DFT results

- trigonal Sn2Ge3Si3 [P3m1], In dopant on a Sn site (next to 1 Ge and 3 Si), 25% In: DFT-LDA (remark: doubtful) M_tot per cell 0.140 μB, maximum site-projected spin moment 0.028 μB
- AlCl3, Ge dopant on an Al site in a sheet, 25% Ge: BLYP M_tot per cell 1 μB, maximum site-projected spin moment 0.203 μB
- NaBiTi2O6 [C2/m], F substituting for O (3-fold site), 1 in 18: DFT (PBE) M_tot per cell 1 μB
- Mg4S2SeTe [P3m1], neutral F interstitial, 32-atom cell: r2SCAN+D3(BJ) (remark: doubtful: the moment doesn't fit the electron count, so bands are partly filled on this k-mesh) M_tot per cell 0.556 μB, maximum site-projected spin moment 0.142 μB
- tetragonal BaAu2O4 [I41/a], neutral Au vacancy defect, 28-atom cell: DFT (r2SCAN) M_tot per cell 3 μB, maximum site-projected spin moment 0.520 μB
- monoclinic Ba4ICl7 [Pm], neutral Cl vacancy defect (site 6 of 7), 24-atom cell: PBEsol+D3(BJ) (remark: doubtful: a missing or small moment may come from starting with too little spin, or none) M_tot per cell 0.000 μB, maximum site-projected spin moment 0.000 μB
- tetragonal Zr3GeO8 [I-42m], Ta dopant on a Zr site (4-fold site), 1 in 6: RPBE M_tot per cell 1 μB, maximum site-projected spin moment 0.274 μB
- trigonal ScGe2SbTe5 [P3m1], B dopant on a Ge site (site 2 of 2), 1 in 8: DFT-LDA (remark: doubtful: the moment doesn't fit the electron count, so bands are partly filled on this k-mesh) M_tot per cell 0.778 μB, maximum site-projected spin moment 0.349 μB
- hexagonal RbNiCl3 [P63/mmc], neutral Ni vacancy defect, 30-atom cell: rev-vdW-DF2+U M_tot per cell 8 μB, maximum site-projected spin moment 1.690 μB
- monoclinic MgZnO2 [C2/m], neutral Zn vacancy defect (site 1 of 2), 24-atom cell: DFT (r2SCAN) M_tot per cell 2 μB, maximum site-projected spin moment 0.230 μB
- orthorhombic Hf2ZrSnO8 [Pmmm], neutral Hf vacancy defect (site 2 of 2), 24-atom cell: r2SCAN+rVV10 M_tot per cell 4 μB, maximum site-projected spin moment 0.649 μB
- rhombohedral In2NP [R3m], neutral In vacancy defect (next to 4 P), 32-atom cell: PBE+D3(BJ) (remark: doubtful) M_tot per cell 0.484 μB, maximum site-projected spin moment 0.068 μB
- K2NiF4-type Rb2MgF4 [I4/mmm], Au dopant on a Mg site, 1 in 5: RPBE M_tot per cell 1 μB, maximum site-projected spin moment 0.620 μB
- triclinic In2Al3Sb5 [P1], neutral Al vacancy defect (site 3 of 3), 30-atom cell: DFT-LDA (remark: doubtful) M_tot per cell 0.000 μB, maximum site-projected spin moment 0.000 μB
- trigonal Ge7Si [P3m1], Mn dopant on a Si site, 1 in 4: DFT (PBEsol) (remark: doubtful: the moment doesn't fit the electron count, so bands are partly filled on this k-mesh) M_tot per cell 3.229 μB, maximum site-projected spin moment 3.138 μB
- monoclinic GeSiO4 [C2], Bi dopant on a Ge site, 1 in 6: DFT (r2SCAN) M_tot per cell 1 μB, maximum site-projected spin moment 0.251 μB
- rhombohedral Mg2CdZnS4 [R3m], P dopant on a S site (next to 3 Mg and 1 Zn), 1 in 16: DFT (PBEsol) (remark: doubtful: the moment doesn't fit the electron count, so bands are partly filled on this k-mesh) M_tot per cell 0.778 μB, maximum site-projected spin moment 0.228 μB
- tetragonal KLaTi2O6 [P4/mmm], Sb dopant on a Ti site, 25% Sb: DFT (PBEsol) (remark: doubtful) M_tot per cell 0.493 μB, maximum site-projected spin moment 0.270 μB
- tetragonal HfZrO4 [P-4m2], F dopant on an O site (next to 2 Zr), 6.25% F: DFT (PBE) (remark: doubtful) M_tot per cell 0.969 μB
- orthorhombic SnGeO4 [Cmmm], neutral Ge vacancy defect, 24-atom cell: DFT (PBEsol) M_tot per cell 3.99 μB, maximum site-projected spin moment 0.344 μB
- trigonal Pb2CdI6 [P3m1], Ag dopant on a Pb site (site 1 of 2), 1 in 8: rev-vdW-DF2 M_tot per cell 0.988 μB, maximum site-projected spin moment 0.157 μB
- α-HgS, N dopant on a S site, 1 in 12: PBE+D3(BJ) M_tot per cell 1 μB, maximum site-projected spin moment 0.576 μB
- monoclinic GeSi5N8 [Pm], neutral N vacancy defect (site 3 of 8), 28-atom cell: DFT (PBE) (remark: doubtful) M_tot per cell 0.499 μB, maximum site-projected spin moment 0.074 μB
- rhombohedral GeSi9 [R3m], Mg dopant on a Si site (site 4 of 9), 1 in 36: DFT (PBEsol) (remark: doubtful) M_tot per cell 0.142 μB, maximum site-projected spin moment 0.017 μB
- Sc2S3 [Fddd], Pb substituting for Sc (site 2 of 2), 1 in 16: DFT (r2SCAN) (remark: doubtful) M_tot per cell 0.326 μB, maximum site-projected spin moment 0.051 μB
- trigonal SnC [P3m1], N dopant on a C site (site 1 of 5), 6.67% N: DFT (PBE) (remark: doubtful: the moment doesn't fit the electron count, so bands are partly filled on this k-mesh) M_tot per cell 0.575 μB, maximum site-projected spin moment 0.044 μB
- gamma-HMnO2 [P21/c], neutral O vacancy defect (3-fold site), 32-atom cell: DFT (PBEsol) M_tot per cell 0.000 μB, maximum site-projected spin moment 3.453 μB
- La3ScO6 [Amm2], F substituting for O (next to 5 La, 2 O and 1 Sc), 8.33% F: DFT-LDA (remark: doubtful) M_tot per cell 0.000 μB, maximum site-projected spin moment 0.000 μB
- tetragonal Cd2SSe [P-4m2], Mn dopant on a Cd site, 12.5% Mn: DFT (PBEsol) M_tot per cell 5 μB, maximum site-projected spin moment 4.040 μB
- trigonal YScInN3 [P3m1], neutral Sc vacancy defect (site 2 of 2), 36-atom cell: DFT (r2SCAN) (remark: doubtful: the moment doesn't fit the electron count, so bands are partly filled on this k-mesh) M_tot per cell 2.419 μB, maximum site-projected spin moment 0.319 μB
- trigonal AlCu2InO4 [P-3m1], neutral Cu vacancy defect, 32-atom cell: PBE+U+D3 (remark: doubtful: the moment doesn't fit the electron count, so bands are partly filled on this k-mesh) M_tot per cell 0.568 μB, maximum site-projected spin moment 0.137 μB
- B6C3SeS2, Sb substituting for S in a sheet, 1 in 6: DFT (PBEsol) (remark: doubtful: the moment doesn't fit the electron count, so bands are partly filled on this k-mesh) M_tot per cell 0.556 μB, maximum site-projected spin moment 0.086 μB